Computed values

1. aqueous Ti(OH)F2-OTi(OH)3 + F⁻ reaction (Ti–O cleavage, TiO2 cluster model), microsolvated by 3 extra waters, 1 mol/L etchant, metal binds the entering ligand first: ωB97M-V/SMD//B3LYP-D4 (remark: this method missed its lab check; the metal has fewer neighbors than in many solids, so may react far more easily than its film; the metal may hold too few waters; ωB97M-V's barriers on metals are below measured ones; forms with a further bridge, which can be much lower, were left out) Gibbs energy barrier at 25 °C (largest rise from the reactants or any minimum reached first) 41.2 kJ/mol, log10 of the Eyring rate per bond in s⁻¹ (25 °C, 1 mol/L of etchant) 5.6
2. HF-induced cleavage of the Si-C bond of SiF3-CH2NH2 in water (cluster model of an as-deposited or plasma-treated low-k film), 3 extra explicit H2O, [etchant] = 1 M, associative pathway: ωB97M-V/C-PCM//B3LYP-D4 (remark: this method missed its lab check) Gibbs energy barrier at 25 °C (largest rise from the reactants or any minimum reached first, even off the path) 117.8 kJ/mol, log10 of the Eyring rate per bond in s⁻¹ (25 °C, 1 mol/L of etchant) -7.8
3. aqueous cleavage of the Si-N bond of Si(NH2)(OH)2-NH2 (a cluster model of silicon nitride) by the HO2⁻ anion with its O-O bond intact, 1 M etchant, 3 more waters treated explicitly, associative channel, distinct from the lowest-lying path found: ωB97M-V/C-PCM//B3LYP-D4 (remark: this method missed its lab check; ωB97M-V's Si-N barriers are far below those from measured etch rates) Gibbs energy barrier at 25 °C (largest rise from the reactants or any minimum reached first) 48.1 kJ/mol
4. the aqueous cleavage of the Si-Ge bond of SiH2(GeH3)-GeH3 (a cluster model of SiGe) by HF2⁻, 2 further explicit waters, etchant at 1 mol/L, an alternative to the lowest path found, associative path: ωB97M-V/SMD//B3LYP-D4 (remark: this method missed its lab check; ωB97M-V's barriers for Ge and SiGe are far above those from measured etch rates) Gibbs energy barrier at 25 °C (largest rise from the reactants or any minimum reached first) 94.5 kJ/mol
5. the aqueous cleavage of the Si-N bond of SiF3-NHSiH3 (a cluster model of silicon nitride) by HF2⁻, 1 further explicit water, etchant at 1 mol/L, an alternative to the lowest path found, associative path: ωB97M-V/C-PCM//B3LYP-D4 (remark: this method missed its lab check; rough, as a constrained structure stands in for a saddle; the vibrations don't confirm a saddle; with so few waters the barrier may be far off; ωB97M-V's Si-N barriers are far below those from measured etch rates) Gibbs energy barrier at 25 °C (largest rise from the reactants or any minimum reached first) 37.3 kJ/mol
6. Si-O bond breaking by HF(aq) in SiO2 modeled as a SiF3-OSi(OH)3 cluster, 1 M etchant, 2 more waters treated explicitly, associative channel, distinct from the lowest-lying path found: ωB97M-V/SMD//B3LYP-D4 (remark: this method missed its lab check) Gibbs energy barrier at 25 °C (largest rise from the reactants or any minimum reached first) 39.1 kJ/mol
7. the aqueous oxidation of the Al-As bond of Al(OH)2(H2O)-AsH2 (a cluster model of AlAs) by H2O2, 3 further explicit waters, etchant at 1 mol/L, multistep oxidation: LC-ωPBE-D3(BJ)/SMD//B3LYP-D4 (remark: this method missed its lab check; the metal has fewer neighbors than in many solids, so may react far more easily than its film; the metal may hold too few waters; ωB97M-V's barriers on metals are below measured ones) Gibbs energy barrier at 25 °C (largest rise from the reactants or any minimum reached first) 75.3 kJ/mol, log10 of the Eyring rate per bond in s⁻¹ (25 °C, 1 mol/L of etchant) -0.4
8. aqueous SiF3-OSi(OH)3 + H3PO4 + H3O⁺ reaction (Si–O cleavage, SiO2 cluster model), cluster + 3 explicit waters, 1 mol dm⁻³ etchant as a preassociated complex, alternative path no. 2, associative: ωB97M-V/C-PCM//B3LYP-D4 (remark: this method missed its lab check) Gibbs energy barrier at 25 °C (largest rise from the reactants or any minimum reached first) 74.7 kJ/mol
9. H2O2 cleavage of the Si–N bond in Si(NH2)3–N(SiH3)2 (Si3N4 cluster model) in aqueous solution, without O–O bond scission, 1 M etchant, 3 more waters treated explicitly, associative channel, distinct from the lowest-lying path found: r2SCAN-D4/SMD//B3LYP-D4 (remark: this method missed its lab check; ωB97M-V's Si-N barriers are far below those from measured etch rates) Gibbs energy barrier at 25 °C (largest rise from the reactants or any minimum reached first) 82.5 kJ/mol
10. Si etch reaction in which HF2⁻(aq) accompanied by NH4⁺(aq) cleaves the Si-Si bond of the model cluster SiHF2-SiH3, extra explicit H2O: 3, etchant: 1 mol/L, preassociated, mechanism: associative: r2SCAN-D4/SMD//B3LYP-D4 (remark: this method missed its lab check) Gibbs energy barrier at 25 °C (largest rise from the reactants or any minimum reached first) 61.9 kJ/mol, log10 of the Eyring rate per bond in s⁻¹ (25 °C, 1 mol/L of preassociated etchant) 2.0
11. Si–O bond cleavage by H3PO4 in the low-k organosilicate cluster model Si(CH3)(OH)2-OSiH3 in aqueous solution, 4 extra explicit H2O, [etchant] = 1 M, associative pathway: ωB97M-V/SMD//B3LYP-D4 (remark: this method missed its lab check) Gibbs energy barrier at 25 °C (largest rise from the reactants or any minimum reached first) 82.2 kJ/mol, log10 of the Eyring rate per bond in s⁻¹ (25 °C, 1 mol/L of etchant) -1.6, log10 of the second-order Eyring rate constant per bond in L mol⁻¹ s⁻¹ (25 °C, dilute limit) -1.6
12. aqueous-phase rupture of the Si–O linkage by the HF2⁻ ion in titanium silicate modeled as the cluster SiF3-OTi(OH)3, 3 extra explicit H2O, [etchant] = 1 M, associative pathway: ωB97M-V/C-PCM//B3LYP-D4 (remark: this method missed its lab check; the metal has fewer neighbors than in many solids, so may react far more easily than its film; the metal may hold too few waters; forms with a further bridge, which can be much lower, were left out) Gibbs energy barrier at 25 °C (largest rise from the reactants or any minimum reached first) 70.6 kJ/mol, log10 of the Eyring rate per bond in s⁻¹ (25 °C, 1 mol/L of etchant) 0.4